| formula | case | functional | remark | result |
|---|---|---|---|---|
| Ga dangling bond (backed by three N) with the Ga replaced by Mg, near the interface of SiO₂ on the polar faces of Al₀.₂₅Ga₀.₇₅N | in Al₀.₂₅Ga₀.₇₅N, 0.6 Å from the metal-polar Al₀.₂₅Ga₀.₇₅N(0001)/SiO₂ interface (no. 1) | HISS | one site in one model; a metastable level in HSE06; includes a wider rearrangement of the stack; the same calculation in HSE06 missed its lab check | energy of the +1/0 transition level relative to the valence-band edge of Al₀.₂₅Ga₀.₇₅N 0.38 eV |
| N-vacancy defect near the interface between Al₂O₃ and Al₀.₂₅Ga₀.₇₅N(0001) | Al₂O₃/Al₀.₂₅Ga₀.₇₅N interface 1, gallium-polar (0001) orientation of the Al₀.₂₅Ga₀.₇₅N, 1.5 Å into the Al₀.₂₅Ga₀.₇₅N | r2SCAN | one site in one model; a metastable level in HSE06; the defect moves or rebonds away from this site; includes a wider rearrangement of the stack; a lower state of another sort isn't counted; an unsure charge correction; the same calculation in HSE06 missed its lab check | energy of the +3/+2 transition level relative to the valence-band edge of Al₀.₂₅Ga₀.₇₅N 1.60 eV |
| N vacancy near the interface of Si₃N₄ on polar Al₀.₂₅Ga₀.₇₅N surfaces | 3.9 Å from interface 1 toward the Al₀.₂₅Ga₀.₇₅N bulk, metal-polar (0001) Al₀.₂₅Ga₀.₇₅N/Si₃N₄ boundary, bonds to 4 Ga | HISS | one site in one model; a metastable level in HSE06; the same calculation in HSE06 missed its lab check | energy of the +3/+2 transition level relative to the valence-band edge of Al₀.₂₅Ga₀.₇₅N 1.10 eV; energy of the +2/+1 transition level relative to the valence-band edge of Al₀.₂₅Ga₀.₇₅N 1.02 eV |